DFT results

| compound | symmetry | system | functional | remark | result |
|---|---|---|---|---|---|
| CePt3B | P4mm | - | DFT-r2SCAN | - | density 14.89 g/cm³; energy above the convex hull of competing phases -69 meV per atom; atomisation energy per atom 6.41 eV per atom; density of states at the Fermi level 0.48 per eV per atom |
| Cu3LiSe4Zr | P-43m, no. 215 | - | DFT-PBE | - | total magnetic moment per atom 0.00 Bohr magnetons per atom |
| Cs3NiO4 | P21/m, no. 11 | - | r2SCAN+U | - | mean atomic volume 24.3 A^3/atom |
| V4Cr2C3H3 | C2/m, no. 12 | no spin | DFT-r2SCAN | - | formation energy from the elements -0.30 eV per atom |
| Mn3NaNb4O12 | Im-3, no. 204 | - | DFT-r2SCAN | - | total magnetic moment per atom 0.69 Bohr magnetons per atom |
| Ni7O8 | P-3m1, no. 164 | - | r2SCAN+U | the magnetic order is undecided | total magnetic moment per atom 0.18 Bohr magnetons per atom |
| F4HgRb | Cmmm, no. 65 | - | DFT-HSE06 | - | mean atomic volume 18.9 A^3/atom |
| FeMnRuSb | F-43m, no. 216 | - | DFT-r2SCAN | - | formation energy from the elements -0.03 eV per atom |
| U3Sb2As3 | I4/mmm | - | r2SCAN+rVV10 | - | density 9.84 g/cm³; energy above the convex hull of competing phases 16 meV per atom; atomisation energy per atom 4.94 eV per atom; density of states at the Fermi level 0.60 per eV per atom |
| BiMg2GaS5 | P3m1 | - | DFT-r2SCAN | - | r2SCAN high-frequency relative permittivity 6.41 |
| Ga3Rh6Si | Pmn21, no. 31 | - | DFT-r2SCAN | - | formation energy from the elements -0.67 eV per atom |
| BNbV | Cmcm, no. 63 | - | DFT-r2SCAN | the magnetic order is undecided | total magnetic moment per atom 0.00 Bohr magnetons per atom |